Task: estimate the DFT-r2SCAN result for BaCuInSn (R3m).
Answer: resistivity times mean free path, ρλ (in the basal plane) 23.38 10⁻¹⁶ Ω m² and resistivity times mean free path, ρλ (along c) 67.48 10⁻¹⁶ Ω m²

Task: estimate the DFT-PBEsol result for MgYAg₂Si₂ (P3̄m1).
Answer: resistivity times mean free path, ρλ (in the basal plane) 17.56 10⁻¹⁶ Ω m², resistivity times mean free path, ρλ (along c) 11.64 10⁻¹⁶ Ω m², Poisson's ratio (Hill average) 0.284, longitudinal speed of sound in a polycrystal 5.131 km/s, transverse speed of sound in a polycrystal 2.817 km/s and elastic Debye temperature 355.5 K

Task: estimate the DFT-PBEsol result for GaAl2Ge (R3m).
Answer: resistivity times mean free path, ρλ (in the basal plane) 12.67 10⁻¹⁶ Ω m² and resistivity times mean free path, ρλ (along c) 12.64 10⁻¹⁶ Ω m²

Q: What does DFT-r2SCAN give for bcc elemental tantalum (+2.4% uniaxial strain parallel to [111])?
A: The resistivity times mean free path, ρλ (in the basal plane) is 4.403 10⁻¹⁶ Ω m², the resistivity times mean free path, ρλ (along c) is 4.273 10⁻¹⁶ Ω m², the energy relative to the unstrained cell is 5.496 meV/atom and the uniaxial stress, positive in tension is 4.613 GPa.

Task: estimate the DFT-PBEsol result for GaInAs2 (R-3m).
Answer: resistivity times mean free path, ρλ (in the basal plane) 7.954 10⁻¹⁶ Ω m² and resistivity times mean free path, ρλ (along c) 7.886 10⁻¹⁶ Ω m²

Task: estimate the DFT-r2SCAN result for Nb₂GaP (R3̄m).
Answer: resistivity times mean free path, ρλ (in the basal plane) 11.45 10⁻¹⁶ Ω m² and resistivity times mean free path, ρλ (along c) 10.42 10⁻¹⁶ Ω m²

Task: estimate the DFT-PBEsol result for AlRh (I4₁/amd) (at the lattice parameters of AlCu).
Answer: resistivity times mean free path, ρλ (in the basal plane) 9.019 10⁻¹⁶ Ω m²

Q: What does DFT-r2SCAN give for MgTaN2 (R-3m)?
A: The resistivity times mean free path, ρλ (in the basal plane) is 8.180 10⁻¹⁶ Ω m² and the resistivity times mean free path, ρλ (along c) is 41.19 10⁻¹⁶ Ω m².

Q: What does DFT-r2SCAN give for Pt₂MgGa (P4/mmm)?
A: The resistivity times mean free path, ρλ (in the basal plane) is 13.41 10⁻¹⁶ Ω m² and the resistivity times mean free path, ρλ (along c) is 12.30 10⁻¹⁶ Ω m².

Task: estimate the DFT-PBEsol result for CaNi3Zn2 (P6/mmm).
Answer: resistivity times mean free path, ρλ (in the basal plane) 18.05 10⁻¹⁶ Ω m², resistivity times mean free path, ρλ (along c) 6.661 10⁻¹⁶ Ω m², Poisson's ratio (Hill average) 0.275, longitudinal speed of sound in a polycrystal 5.459 km/s, transverse speed of sound in a polycrystal 3.040 km/s and elastic Debye temperature 415.1 K

Task: estimate the DFT-r2SCAN result for ScZrN₂ (R3̄m).
Answer: resistivity times mean free path, ρλ (in the basal plane) 10.33 10⁻¹⁶ Ω m² and resistivity times mean free path, ρλ (along c) 10.64 10⁻¹⁶ Ω m²

Q: What does DFT-PBEsol give for WTiPd4 (P4/mmm)?
A: The resistivity times mean free path, ρλ (in the basal plane) is 6.756 10⁻¹⁶ Ω m², the resistivity times mean free path, ρλ (along c) is 18.85 10⁻¹⁶ Ω m², the Poisson's ratio (Hill average) is 0.327, the longitudinal speed of sound in a polycrystal is 5.091 km/s, the transverse speed of sound in a polycrystal is 2.582 km/s and the elastic Debye temperature is 351.3 K.

Task: estimate the DFT-PBEsol result for Sr₂PtZn₃ (R3̄m).
Answer: resistivity times mean free path, ρλ (in the basal plane) 10.47 10⁻¹⁶ Ω m², resistivity times mean free path, ρλ (along c) 12.26 10⁻¹⁶ Ω m², Poisson's ratio (Hill average) 0.316, longitudinal speed of sound in a polycrystal 3.586 km/s, transverse speed of sound in a polycrystal 1.862 km/s and elastic Debye temperature 227.0 K

Q: What does SOGGA give for TiVN (P3m1)?
A: The resistivity times mean free path, ρλ (in the basal plane) is 29.66 10⁻¹⁶ Ω m² and the resistivity times mean free path, ρλ (along c) is 22.76 10⁻¹⁶ Ω m².

Task: estimate the DFT-r2SCAN result for Si₂Al (P4/mmm).
Answer: resistivity times mean free path, ρλ (in the basal plane) 5.863 10⁻¹⁶ Ω m² and resistivity times mean free path, ρλ (along c) 5.932 10⁻¹⁶ Ω m²

Task: estimate the DFT-r2SCAN result for MgZrNi₂ (P4/mmm).
Answer: resistivity times mean free path, ρλ (in the basal plane) 9.508 10⁻¹⁶ Ω m² and resistivity times mean free path, ρλ (along c) 7.805 10⁻¹⁶ Ω m²